Computed values

According to r2SCAN+rVV10, wurtzite Ga₀.₇₅Sc₀.₂₅N containing 16.7 at.% gadolinium relative to total cations (zero pressure, one Ga₂₈Sc₁₂Gd₈N₄₈ SQS) (remark: not checked against measurements) has an electromechanical coupling kt² of 14.2 %. According to r2SCAN, a lithium–germanium defect pair (Li_Ga–Ge_Ga) in α-GaN (charge -1, Cs symmetry, local vibrational mode: the highest of 8, mostly of atoms other than the defect's Li) (remark: may lie within the host's longitudinal optical band) has a harmonic wavenumber of 775 cm-1 and a harmonic wavenumber (¹⁵N in place of ¹⁴N at an N 2.08 Å from the defect's Li) of 760 cm-1. At the rev-vdW-DF2//r2SCAN+rVV10 level, the reaction O-[C4H12NSi]* + Mo(NtBu)2(NMe2)2 → O-Mo(NtBu)2(NMe2)* + [C4H12NSi]NMe2 (Mo(NtBu)2(NMe2)2 = bis(tert-butylimido)bis(dimethylamido)molybdenum) at a full inhibitor layer of bis(dimethylamino)dimethylsilane (bound by SiMe2(NMe2)2 + H* → SiC4H12N* + C2H7N; 1.8 per nm²) on amorphous Al₂O₃ with 7.2 OH per 100 Å² of surface (lateral cell area: 1.11 nm²) (remark: not checked against measurements; one patch of a glass that a learned potential made; the slab has a lower form) shows a reaction energy (from the separated reactants to the adsorbed products) of 2.91 eV. At the transition-state theory on HSE06-D3(BJ)//r2SCAN+rVV10 level, the etch step (*Ge)(*Si)SiCl2 + HCl(g) → (*Ge)SiCl3 + *SiH (HCl breaking the Si-Si back bond; once the site has reacted with 1 Cl2) on Si₀.₅Ge₀.₅(100)-(2×1) with one Cl per dimer atom (lateral cell area of 1.22 nm²) (remark: r2SCAN+rVV10 missed its lab check on barriers; includes the strain of a crowded layer; one random arrangement of the alloy) shows a log10 of the rate of crossing the barrier in s⁻¹ (from the gas at 1 Torr, per free site, 25 °C) of -22.2, a log10 of the rate of crossing the barrier in s⁻¹ (from the gas at 1 Torr, per free site, 250 °C) of -11.6, a log10 of the rate of crossing the barrier in s⁻¹ (from the gas at 1 Torr, per free site, 600 °C) of -5.9, a log10 of the rate constant of crossing the barrier in s⁻¹ (from the adsorbed state, 25 °C) of -15.9 and a log10 of the rate constant of crossing the barrier in s⁻¹ (from the adsorbed state, 250 °C) of -4.3. According to r2SCAN with a full core hole, an O atom (neighbours Zn at 1.90 Å (which has 4 O), Zn at 1.95 Å (4 O), Zn at 2.03 Å (4 O), Zn at 2.07 Å (4 O)) in a-InGaZnO (In:Ga:Zn = 1:1:4) (melt-quench model no. 2, without defects, 1 eV smearing, energy calibration from the experimental ZnO peak position) (remark: not checked against measurements; a learned potential made the glass) has a peak cross-section of the O K-edge absorption (1st of 3 peaks) of 1.02 Mb, a peak cross-section of the O K-edge absorption (2nd of 3 peaks) of 0.85 Mb and a peak cross-section of the O K-edge absorption (3rd of 3 peaks) of 0.58 Mb. At the HSE06 level, silver at an interstitial site in α-quartz SiO₂ [No. 154] (remark: a lower state may be missing; this method missed its lab check) shows a lowest stable charge of -1 e. According to rev-vdW-DF2, Ru(101̄1) with adsorbed SiH has a shortest bond from adsorbate Si to surface Ru of 2.44 Å and a Si-H bond length within the adsorbate of 1.50 Å. At the r2SCAN level, cubic Ag [No. 225] (under [110] uniaxial tensile stress) shows a true tensile stress (at 1% tensile strain) of 0.68 GPa, a true tensile stress (at 2.5% tensile strain) of 1.54 GPa, a true tensile stress (at 5% tensile strain) of 2.41 GPa, a true tensile stress (at 6.2% tensile strain) of 2.60 GPa, a true tensile stress (at 6.9% tensile strain) of 2.64 GPa and a true tensile stress (at 7.5% tensile strain) of 2.67 GPa.